First-principles data

We ran r2SCAN on a neutral Al monovacancy (next to 8 Al and 4 Ni) in NiAl3 [Cmmm] (48-atom cell) and found that its density of electronic states g(E) within roughly 0.4 eV on either side of the Fermi level is 0.381 states/eV per atom.
We ran r2SCAN on a neutral Co-on-Al antisite defect in CoNiCuAl [I-4m2] (32-atom cell) and found that its density of electronic states g(E) within roughly 0.4 eV on either side of the Fermi level is 0.730 states/eV per atom, its spin polarisation of the electronic states near the Fermi level is -53.14 %, its net magnetic moment of the simulation cell (spin only) is 16.85 Bohr magnetons and its maximum spin magnetic moment on a single atom is 1.871 Bohr magnetons.
When ordered TiTa0.5Nb0.5O4 [Immm] is calculated with optB88-vdW, the density of electronic states g(E) within roughly 0.4 eV on either side of the Fermi level is 0.498 states/eV per atom, the spin polarisation of the electronic states near the Fermi level is 23.53 %, the maximum spin magnetic moment on a single atom is 0.255 Bohr magnetons and the enthalpy of mixing ΔH_mix from the Cmmm end members TiNbO4 and TiTaO4 is -3.000 meV/atom.
We ran PBEsol on a S-for-N substitution (next to 3 Nb and 3 Ta) in Ta2NbN3 [P-6m2] (1 in 12) and found that its density of electronic states g(E) within roughly 0.4 eV on either side of the Fermi level is 0.113 states/eV per atom.
We ran r2SCAN on a Ga-for-Si substitution in SrAl2Si2 [P-3m1] (1 in 12) and found that its density of electronic states g(E) within roughly 0.4 eV on either side of the Fermi level is 0.158 states/eV per atom.
When N substituting for C in HfMoC [P3m1] (1 in 9) is calculated with RPBE, the density of electronic states g(E) within roughly 0.4 eV on either side of the Fermi level is 0.553 states/eV per atom.
When a neutral Si-on-Ni antisite defect in CoNi2Si6 [Immm] (36-atom cell) is calculated with PBEsol, the density of electronic states g(E) within roughly 0.4 eV on either side of the Fermi level is 0.257 states/eV per atom.
We ran PBEsol on a Zn-for-Ni substitution in CuAl2-type Ta2Ni [I4/mcm] (1 in 8) and found that its density of electronic states g(E) within roughly 0.4 eV on either side of the Fermi level is 0.907 states/eV per atom.
We ran PW91 on Pb substituting for Ti (site 1 of 2) in ZrTi3N4 [C2/m] (16.7% Pb) and found that its density of electronic states g(E) within roughly 0.4 eV on either side of the Fermi level is 0.349 states/eV per atom.
We ran r2SCAN on Y3NiPd2Al3 [P-6] and found that its density of electronic states g(E) within roughly 0.4 eV on either side of the Fermi level is 0.630 states/eV per atom and its enthalpy of mixing ΔH_mix from the P-62m end members YNiAl and YPdAl is 12.21 meV/atom.
When a neutral Ti vacancy (site 3 of 3) in Ti3AlO6 [R3] (40-atom cell) is calculated with GFN1-xTB (tight binding), the density of electronic states g(E) within roughly 0.4 eV on either side of the Fermi level is 0.173 states/eV per atom.
We ran PBE on Ag substituting for Au in YAuZn4 [P6/mmm] (16.7% Ag) and found that its density of electronic states g(E) within roughly 0.4 eV on either side of the Fermi level is 0.411 states/eV per atom.